With HSE06 ΔSCF on r2SCAN+rVV10 geometries, we obtain for a surface Al atom (bonded to 3 O, and to F of the adsorbate; 0.2 Å above the adsorbate-free surface's top heavy atom) beside intact adsorbed CF3COOH on bare α-Al2O3(0001) (coverage 0.73 per nm²) (remark: its lab check passed, but had no case like this; at best metastable, as a reacted form is lower; a bond of the surface opens) a XPS chemical shift of Al 2p3/2 from the substrate component of 0.36 eV.